Computed values

ordered Cd0.4Hg0.4Zn0.2Se in I-4m2
functional: Stillinger-Weber (force field)
shear modulus (Hill average): 24.94 GPa
Young's modulus (Hill average): 65.01 GPa
elastic constant C11: 94.31 GPa
elastic constant C12: 31.35 GPa
elastic constant C13: 41.00 GPa
elastic constant C33: 80.41 GPa

ordered TaW0.8Mo0.2 in P4/mmm
functional: PBEsol
bulk modulus: 261 GPa